AFQMC on the volume (with the RPA's size correction) run on tetragonal ThCeO₄ (P4/mmm, #123) finished: V_AFQMC = 13.91 Å3/atom, AFQMC volume correction = -0.9 %, AFQMC bulk modulus = 205 GPa
AFQMC on the volume (with the RPA's size correction) run on ZnBe2Si3N6 (Cm) finished: V_AFQMC = 9.06 Å3/atom, AFQMC volume correction = 0.4 %, AFQMC bulk modulus = 226 GPa